[r2SCAN+rVV10] (10-10) surface of α-quartz SiO₂ bearing 7.6 vicinal silanols per nm², band of the bend of OH bonded to Si (the lower in wavenumber of 2 such; one mode per cell) at the reacting site after the step O-H* + HfCl4 → O-HfCl3* + HCl, cell covering 1.3 square nanometres (remark: not checked against measurements; the product may have lower forms): surface-normal component of the infrared intensity per cell = 5.0 km/mol